First-principles data

| crystal | system | theory | remark | result |
|---|---|---|---|---|
| amorphous In-Ga mixed oxide with a molar In-to-Ga ratio of 1:1 | O atom (neighbours Ga at 1.84 Å (which has 4 O), Ga at 1.84 Å (4 O), In at 2.16 Å (6 O); 3.86 Å from the defect) at an O vacancy (charge 0; the missing O was bonded to 1 In and 2 Ga; nearest metals Ga at 1.4 Å, In at 1.9 Å, Ga at 2.2 Å, In at 3.6 Å and Ga at 3.7 Å) | LAK on r2SCAN geometries | such values missed their lab check; a learned potential made the glass; the sign means little, as η is near 1 | quadrupole coupling C_Q of ¹⁷O 4.21 MHz; field-gradient asymmetry η 0.93 |
| Σ5 (210)[001] symmetric tilt boundary in fcc Cu containing interstitial N | 0 K tensile test normal to the GB at fixed cross section, one N solute per 0.14 nm² of GB, bicrystal model with 30 sites, 3.6 Å smallest width and 12 Å GB spacing, elongation relative to the clean bicrystal, tension positive | r2SCAN | a rearranged structure's, as it has already given way in part | normal stress (at 25.5% strain) 14.2 GPa; normal stress (at 30% strain) 13.2 GPa; normal stress (at 33% strain) 14.8 GPa |